Compound  Case  Functional  Remark  Isotropic ²⁹Si hyperfine coupling a [MHz]  Axial ²⁹Si hyperfine coupling b (A∥ = a + 2b) [MHz]
Si-I  complex formed by a Mn interstitial and a substitutional B atom (Mn$_\text{i}$–B$_\text{Si}$), charge +1, spin 5/2, about C3v symmetry, nucleus: Si with 4 Si at 2.36 to 2.42 Å and 1 Mn at 2.82 Å, 2.82 Å from the atom with the most spin, mean of 3 alike  DD-PBE0 on HSE06 geometries  the isotropic part lacks core polarization  -4.76  -1.04